{"formula": "IrCo", "sg": "I4₁/amd, no. 141", "case": "neutral vacant Ir site, 36-atom cell", "xc": "DFT-r2SCAN", "density of states within about 0.4 eV of the Fermi level [states/eV per atom]": 1.100, "spin polarisation near the Fermi level [%]": -24.17, "largest spin moment on one atom [μB]": 1.961}
{"formula": "Sc₈CN₃S₃", "sg": "R-3m, no. 166", "case": "neutral C-on-N antisite defect, 60-atom cell", "xc": "mBEEF", "density of states within about 0.4 eV of the Fermi level [states/eV per atom]": 0.319}
{"formula": "ordered Hf₀.₅Ti₀.₅Rh₃", "sg": "P4/mmm, no. 123", "case": "neutral Ti-on-Hf antisite defect, 32-atom cell", "xc": "DFT-r2SCAN", "density of states within about 0.4 eV of the Fermi level [states/eV per atom]": 0.854}
{"formula": "Zr₆ZnSb₂", "sg": "P-62m, no. 189", "xc": "OFR2", "density of states within about 0.4 eV of the Fermi level [states/eV per atom]": 0.731}